Al1 Ga1 K4 Li2 P4 (space group I222) by HSE06 → V/N 23.1 Å³ per atom
In1 Nb1 Zn2 (space group P4/mmm), at the lattice parameters of NbZn₂Al by MS-B86bl → theoretical band gap 0.00 eV
Cd3HgSe4 (space group Pm), -3.6% biaxial strain in the (100) plane by PBE0 → theoretical lowest direct band-gap energy E_dir 1.667 eV
As4 Nb2 Si4 Ta1 W1 (space group I4mm) by PBEsol+DMFT → maximum long-time d-shell magnetic moment in the paramagnetic phase 0.000 Bohr magnetons, maximum equal-time d-shell moment 1.702 Bohr magnetons, quasiparticle mass enhancement 1/Z 1.020
Al3 In1 P4 S12 Se4 (space group P1) by HSE06 → theoretical lowest direct band-gap energy E_dir 3.262 eV, hole effective mass mh* harmonically averaged over directions 0.961 m₀, median energy of optical excitations 7.131 eV
Cl2 F3 I1 Si1 (space group Cmce), under an applied pressure of 0.5 GPa by DSH → theoretical lowest direct band-gap energy E_dir 5.589 eV
Zr4O2SbS (space group P-6m2) by HISS → theoretical band gap 0.00 eV
CaFe2Si2 (space group I4/mmm), at 2 GPa by LDA → density of states N(E) averaged over approximately EF ± 0.2 eV 0.980 states/eV per atom, spin polarization around the Fermi energy -52.48 %, largest local spin magnetic moment μ_spin 1.235 Bohr magnetons
Ce2Ir3PdSi4 (space group P-4m2) by PBEsol+U → V/N 16.9 Å³ per atom
MgY (space group Pm-3m), on the lattice of MgLa by HSE06 → theoretical band gap 0.00 eV
La2Ti2O7 (space group P21) by r2SCAN+D3(BJ) → theoretical lowest direct band-gap energy E_dir 3.323 eV [observed: band gap 3.8 eV (monoclinic perovskite)]
NbCoCu4 (space group F-43m), -3% biaxial strain in the (001) plane by r2SCAN+rVV10 (remark: doubtful: the average over energy may be far from the value at the Fermi level itself, and can even change the other way) → density of states N(E) averaged over approximately EF ± 0.2 eV 0.372 states/eV per atom
Ga3 La2 Pd1 (space group Fmmm) by PBEsol → density of states N(E) averaged over approximately EF ± 0.4 eV 0.737 states/eV per atom
Ga3 N8 Sc5 (space group C222) by PBEsol → absorption edge at α = 10 μm⁻¹ 2.301 eV, power reflection coefficient at 589 nm 34.40 %, 589 nm refractive index 3.823, extinction coefficient at 589 nm 0.224, 193 nm refractive index 2.583, extinction coefficient at 193 nm 1.966
F4 Tl2 V1 (space group I4/mmm) by PET-OMat-S (machine-learned potential) → V/N 18.2 Å³ per atom
NiCo2Ir2ZnGa2 (space group P4mm) by r2SCAN → net magnetic moment μ 0.37 μB per atom